Simulation summary

an interstitial N2 molecule in amorphous In-Ga-Zn oxide (In:Ga:Zn = 1:1:2), at a site beside a void where it rests at charge 0 as an N2 molecule, with N bonded to no metal, and N bonded to no metal, Fermi level at the conduction band minimum, against N2 gas
functional: HSE06 (relaxed in HSE06)
remark: a learned potential made the glass; not checked against measurements; without dispersion; one site in one model
charged-state formation energy (q = 0): 0.60 eV

c-C(CH)CCHCHCH/Pt(111)
functional: RPBE//rev-vdW-DF2
remark: the same calculation in rev-vdW-DF2 missed its lab check
formation energy (reference species: CH<sub>4</sub>(g), H<sub>2</sub>(g)): 8.65 eV

F interstitial in 10:1:1 (In:Ga:Zn) amorphous In-Ga-Zn oxide, site where it relaxes to a fluoride ion in the -1 charge state, d(F–In) = 2.16, 2.33, 2.52 Å, E<sub>F</sub> = E<sub>C</sub>, μ_F = ½E(F<sub>2</sub>)
functional: DD-PBE0
remark: a learned potential made the glass; not checked against measurements; one site in one model
charged-state formation energy (q = -1): -3.17 eV

MoO<sub>2</sub>(C<sub>2</sub>H<sub>5</sub>)F adsorbed on the Mo (110) facet
functional: rev-vdW-DF2
remark: this method missed its lab check; some starts fell apart, so it may be short-lived
E<sub>form</sub> (ref. Mo(s), CH<sub>4</sub>(g), HF(g), H<sub>2</sub>O(g), H<sub>2</sub>(g)): -2.54 eV

CHOH adsorbate on the Al/Ni-terminated NiAl(110) facet
functional: rev-vdW-DF2
remark: this method missed its lab check
formation energy relative to CH<sub>4</sub>(g), H<sub>2</sub>O(g) and H<sub>2</sub>(g): 1.91 eV

CCH<sub>2</sub>CHC adsorbed on the Rh (211) facet
functional: rev-vdW-DF2
remark: this method missed its lab check
formation energy (reference species: CH<sub>4</sub>(g), H<sub>2</sub>(g)): 3.46 eV

F on O's site in amorphous In-Ga-Zn oxide (In:Ga:Zn = 1:3:2), at an O site originally bonded to Ga at 1.84 Å, Ga at 1.85 Å, Zn at 1.99 Å, Fermi level at the conduction band minimum, against ½F2 and ½O2
functional: r²SCAN
remark: a learned potential made the glass; not checked against measurements; one site in one model
charged-state formation energy (q = +1): -0.29 eV

amorphous indium gallium oxide (3:1 In:Ga) with one O replaced by Cl, in place of an O atom that had three In neighbors at 2.06, 2.07 and 2.10 Å, Fermi level at the bottom of the conduction band, with 1/2 Cl<sub>2</sub> and 1/2 O<sub>2</sub> as references
functional: DD-PBE0
remark: a learned potential made the glass; not checked against measurements; one site in one model
charged-state formation energy (q = +1): 1.67 eV

F on O's site in amorphous In-Ga oxide (In:Ga = 1:5), at an O site originally bonded to Ga at 1.82 Å, Ga at 1.85 Å, In at 2.13 Å, Fermi level at the conduction band minimum, against ½F2 and ½O2
functional: HSE
remark: a learned potential made the glass; not checked against measurements; one site in one model
charged-state formation energy (q = +1): 0.16 eV

atomic iridium on the Ir(211) surface precovered with oxygen at 11.0 atoms/nm², surface cell area 1.09 nm²
functional: optB88-vdW//rev-vdW-DF2
remark: the same calculation in rev-vdW-DF2 missed its lab check on clean surfaces; the layer rearranges into a higher form than its reference, and a lower one may exist; an adsorbed state may be short-lived; the search may have missed a lower arrangement of the layer
formation energy, Ir(s) reference: 1.19 eV
change in adsorption energy relative to the clean surface (positive = weaker binding): 0.70 eV

SiCl on Si-precovered (16.1 nm⁻²), Si-terminated CoSi<sub>2</sub>(111), surface cell area 1.12 nm²
functional: optB88-vdW//rev-vdW-DF2
remark: the same calculation in rev-vdW-DF2 missed its lab check on clean surfaces
formation energy relative to SiH<sub>4</sub>(g), HCl(g) and H<sub>2</sub>(g): -0.78 eV
change in adsorption energy relative to the clean surface (positive = weaker binding): 0.50 eV

O adatom on Ru(0001) already carrying 7.9 CO species/nm², surface cell area 1.02 nm²
functional: rev-vdW-DF2
remark: this method missed its lab check on clean surfaces
formation energy (reference species: H<sub>2</sub>O(g), H<sub>2</sub>(g)): -0.35 eV
change in adsorption energy relative to the clean surface (positive = weaker binding): 0.28 eV

Ta((CH3)3CN)(N(CH3)2) adsorbed on N-terminated ε-TaN(10-11)
functional: r²SCAN+rVV10//rev-vdW-DF2
remark: the same calculation in rev-vdW-DF2 missed its lab check
formation energy ΔE<sub>f</sub> with respect to solid tantalum and gaseous CH<sub>4</sub>, NH<sub>3</sub> and H<sub>2</sub>: 1.93 eV

peroxide center from intrinsic hole trapping (q = +2) in amorphous indium-gallium-zinc oxide with a metal atom ratio of 2:1:3, no more than a few Å from an O site at the VB top that originally had one Zn–O bond of 1.93 Å and In–O bonds of 2.04 and 2.07 Å, Fermi level at E<sub>c</sub>, defect-free film taken as zero
functional: DD-PBE0
remark: a learned potential made the glass; not checked against measurements, and a related check on crystals missed; one site in one model
charged-state formation energy (q = +2): 3.65 eV

interstitial oxygen in amorphous InGaZnO<sub>4</sub> quenched at 3 K/ps, at a site where it rests at charge 0 as a peroxide ion, with O bonded to Ga at 2.06 Å, In at 2.37 Å, In at 2.44 Å, and O bonded to Ga at 1.86 Å, In at 2.44 Å, Fermi level at the conduction band minimum, against ½O2
functional: HSE06 (relaxed in HSE06)
remark: a learned potential made the glass; not checked against measurements, and a related check on crystals missed; one site in one model; includes a lasting rearrangement of the glass
charged-state formation energy (q = 0): 0.78 eV

Al(iPr-amd)(CH3) adsorbed on Al-terminated θ-CuAl2(001), iPr-amd: N,N'-diisopropylacetamidinate
functional: optB88-vdW//rev-vdW-DF2
remark: the same calculation in rev-vdW-DF2 missed its lab check
formation energy ΔE<sub>f</sub> with respect to solid aluminum and gaseous CH<sub>4</sub>, NH<sub>3</sub> and H<sub>2</sub>: 4.82 eV